Within rev-vdW-DF2//r2SCAN+rVV10, a full inhibitor layer of phenylphosphonic acid (bound by PhPO3H2 → PC6H6O3* + ½ H2) on bare Cu(111) (1.48 nm² cell, 4.7 molecules per nm²) (remark: r2SCAN+rVV10 missed its lab check on layers' densities and losses) is found to have a mean ΔE_r per molecule of -1.37 eV and a ΔE_rxn for re-adsorbing the most weakly bound molecule of -1.10 eV.
A full inhibitor layer of CF3C2H4SH (bound by CF3C2H4SH → C3H4SF3* + ½ H2) on clean Ru(0001) (lateral cell area 1.57 nm², 5.7 molecules per square nanometre) was studied in RPBE//r2SCAN+rVV10 (remark: r2SCAN+rVV10 missed its lab check on layers' densities and losses), where its mean ΔE_r per molecule equals -0.72 eV and its ΔE_rxn for re-adsorbing the most weakly bound molecule equals 0.41 eV.
A full inhibitor layer of (dimethylamino)dimethyl(3,3,3-trifluoropropyl)silane (bound by SiMe2(C2H4CF3)(NMe2) + H* → SiC5H10F3* + C2H7N) on amorphous Al2O3 with 7.2 OH per 100 Å² of surface (lateral cell area 1.11 nm², 1.8 molecules per square nanometre) was studied in rev-vdW-DF2//r2SCAN+rVV10 (remark: r2SCAN+rVV10 missed its lab check on layers' densities and losses; one patch of a glass that a learned potential made; the slab has a lower form), where its mean ΔE_r per molecule equals -1.18 eV and its ΔE_rxn for re-adsorbing the most weakly bound molecule equals -1.20 eV.
A full inhibitor layer of butyltrihydroxysilane (bound by Si(nBu)(OH)3 → SiC4H11O3* + ½ H2) on clean TiN (100) facet (lateral cell area 1.78 nm², 5.6 molecules per square nanometre) was studied in optB88-vdW//r2SCAN+rVV10 (remark: r2SCAN+rVV10 missed its lab check on layers' densities and losses; its electronic state is in doubt), where its mean ΔE_r per molecule equals -3.03 eV and its ΔE_rxn for re-adsorbing the most weakly bound molecule equals -3.05 eV.
A full inhibitor layer of benzotriazole (bound by benzotriazole + NH2* → C6H4N3* + NH3) on non-crystalline Si3N4 with 4.3 surface NH2 and 4.3 surface NH per square nanometer (lateral cell area 1.16 nm², 3.4 molecules per square nanometre) was studied in r2SCAN+rVV10 (remark: this method missed its lab check on layers' densities and losses; one patch of a glass that a learned potential made; the slab has a lower form), where its mean ΔE_r per molecule equals -0.29 eV and its ΔE_rxn for re-adsorbing the most weakly bound molecule equals -0.03 eV.
Within r2SCAN+rVV10, a full inhibitor layer of butylphosphonic acid (bound by BuPO3H2 → PC4H10O3* + H*) on clean (001) surface of C54-type TiSi2 (lateral cell area 1.57 nm², 3.8 molecules per square nanometre) (remark: this method missed its lab check on layers' densities and losses; sensitive to the site; the slab has a lower form) is found to have a mean ΔE_r per molecule of -3.13 eV and a ΔE_rxn for re-adsorbing the most weakly bound molecule of -2.49 eV.
A full inhibitor layer of butanethiol (bound by BuSH + OH* → C4H9S* + H2O) on amorphous HfO2 with 6.7 OH per nm² (1.19 nm² cell, 3.3 molecules per nm²) was studied in ωB97M-V//r2SCAN+rVV10 (remark: r2SCAN+rVV10 missed its lab check on layers' densities and losses; one patch of a glass that a learned potential made), where its mean ΔE_r per molecule equals -0.18 eV and its ΔE_rxn for re-adsorbing the most weakly bound molecule equals -0.14 eV.
Within r2SCAN+rVV10, a full inhibitor layer of acetic acid (bound by AcOH + OH* → C2H3O2* + H2O) on amorphous SiO2 with 4.1 OH per 100 Å² of surface (lateral cell area 1.45 nm², 3.4 molecules per square nanometre) (remark: this method missed its lab check on layers' densities and losses; one patch of a glass that a learned potential made; the slab has a lower form) is found to have a mean ΔE_r per molecule of 0.09 eV and a ΔE_rxn for re-adsorbing the most weakly bound molecule of 0.11 eV.